Simulation summary

r²SCAN+rVV10 predicts that rhombohedral Mg3S8 in R-3 has a crystal density of 2.48 g cm⁻³, an energy above the convex hull of competing phases of 171 meV atom⁻¹, a cohesive energy of the solid of 3.49 eV per atom and a N(EF) of 0.28 per eV per atom. r²SCAN, against HSE06's band edges predicts that the H interstitial (H_i) in trigonal CaSnTe2 in P-3m1 has a donor energy level below the bottom of the conduction band of 1.06 eV, an EA − EV of 0.39 eV, a deepest defect level measured from the nearest band edge of 0.39 eV and a H⁺ interstitial formation energy at the valence band edge of 1.57 eV. DFT-PBEsol predicts that CeNiCu in Pnma has a K0 of 105 GPa. r²SCANh predicts that monoclinic BaNb11O40PdSr8Tl3 in Pm has an E_form of -2.88 eV per atom. r²SCAN+rVV10 gives tetragonal BiLaS in P4/nmm a volume per atom of 27.7 Å3/atom. DFT-r2SCAN gives orthorhombic AuFeSe2 in Pna2_1 a max. atomic moment of 3.44 μ_B, a magnetization of 0.00 T and an energetic preference for ferromagnetism over the lowest-lying alternative ordering of -459 meV per magnetic atom. DFT-HSE06 predicts that high-pressure cubic F2Pd has a computed bandgap of 3.01 eV. DFT-r2SCAN predicts that a (001)-oriented surface of tetragonal Co3Pd2Ru in P4mm has an Ead (intact H2O, r2SCAN) of -0.35 eV. DFT-r2SCAN gives orthorhombic C3HfNb2 in Immm an E_form of -0.80 eV per atom. DFT-r2SCAN predicts that the (114) surface of TaNi4Be in I4/mmm (no spin) has a surface formation energy of 2.61 J m-2. r²SCAN+D4 gives a (0001)-oriented surface of trigonal S11Se11Te2W12 in P31m a surface formation energy of 0.17 J m-2. DFT-r2SCAN predicts that rhombohedral ordered Sr0.25Ca0.75ZrO3 in R3 has an E_form of -3.58 eV per atom. r²SCAN, against HSE06's band edges predicts that a N-on-O substitution (NO) in rhombohedral O4SSe3Zr4 in R3 has a donor energy level below the bottom of the conduction band of 2.44 eV, an EA − EV of the dopant of 0.62 eV and a deepest defect level measured from the nearest band edge of 0.62 eV. DFT-r2SCAN predicts that rhombohedral Ga2LiRh4Sc in R-3m has a crystal density of 9.05 g cm⁻³, an energy above the convex hull of competing phases of 9 meV atom⁻¹, a cohesive energy of the solid of 4.94 eV per atom and a N(EF) of 0.36 per eV per atom. DFT-r2SCAN gives tetragonal HfNbO4 in I-4m2 (remark: the magnetic order is undecided) a magnetic moment of 0.00 μB per atom. r²SCAN, with faces that a learned potential relaxed and DFT didn't predicts that rhombohedral ordered Zr0.5Ti0.5C in R-3m has an energy of formation of a 5 nm nanocrystal based on surface slabs optimised with an ML potential instead of DFT of -0.709 eV per atom. DFT-r2SCAN gives orthorhombic AlNd2Rh2 in Cmce a shear modulus of 16 GPa and an E-modulus of 46 GPa. DFT-r2SCAN gives Co2ScO2(BO3) in Pbam (remark: the magnetic order is undecided) a magnetic moment of 0.00 μB per atom. r²SCAN+rVV10 predicts that orthorhombic Bi5Cl4I4La3O8 in Pmm2 has a K0 of 45 GPa. DFT-r2SCAN gives tetragonal LaPd3Si in P4mm a shear modulus of 34 GPa and an E-modulus of 94 GPa. DFT-r2SCAN predicts that tetragonal Ba2CaZn2 in I4/mmm (remark: the magnetic order is undecided) has a magnetic moment of 0.04 μB per atom. DFT-HSE06 gives NaGaTe2 in I4/mcm a computed lowest direct bandgap of 1.10 eV and a computed electronic band gap Eg with SOC included of 0.83 eV. r²SCAN+rVV10 predicts that monoclinic CuRb2Se2Te2V in C2/c has a volume per atom of 31.8 Å3/atom. DFT-r2SCAN predicts that tetragonal C4ScV4 in I4/m has an E_form of -0.58 eV per atom.